Simulation summary

Formula & Case & Method & Shortest Hf-O bond distance [Å] & Maximum bond distance r_max(Hf–O) [Å] & Bond length between surface Hf and adsorbate Cl [Å] \\
\hline
clean (-111) face of HfO2 in the monoclinic phase & surface Hf atom (bonded to 6 O, and to Cl of the adsorbate; 1.3 Å below the adsorbate-free surface's top heavy atom) beside intact adsorbed AlMe2Cl, adsorbed at a surface density of 0.76 × 10¹⁴ per cm² & r2SCAN+rVV10 & 2.08 & 2.19 & 2.68 \\